According to GGA-PBEsol, AgZnVS4 in I-4 has a K_0 of 32 GPa. According to GGA-PBEsol, ordered LiBa0.5Ca0.5As in P-3m1 has a K_0 of 43 GPa. At the GGA-PBEsol level, NbSiC in P4/nmm shows a K_0 of 202 GPa. According to PET-MAD-S 1.6 (machine-learned potential), La3Au3Sb2AsH3 in R3 has a K_0 of 70 GPa. According to PET-OMat-S (machine-learned potential), ordered Cs0.5Na0.5LiTe in P4mm has a K_0 of 15 GPa. At the PET-OMat-S+D3(BJ) (machine-learned potential) level, ordered In0.125Al0.875As0.625Sb0.375 in R3m shows a K_0 of 61 GPa. At the GGA-PBEsol level, PtSe2 (platinum diselenide) in Fd-3m shows a K_0 of 43 GPa. At the GGA-PBEsol level, ordered Sn0.5Ge1.5SiN4 in R3m shows a K_0 of 242 GPa.